Calculated properties

Compound; Space group; Case; Method; E_ads^RPA(CO) [eV]
Pt3Ag; R-3m; (0001) surface; RPA, on RPBE's structures; -1.23
PtGaGe; F-43m; (111) surface, sites: 2; RPA, on RPBE's structures; -0.20
LuHf₂IrGeAs(001) slab; #59; sites: 1; RPA, on RPBE's structures; -0.48
La₂Rh₂Au(010) slab; #65; -; RPA, on RPBE's structures; -1.20
ordered Zr₀.₅Ti₀.₅Rh₃(0001) slab; #194; -; RPA, on RPBE's structures; -1.80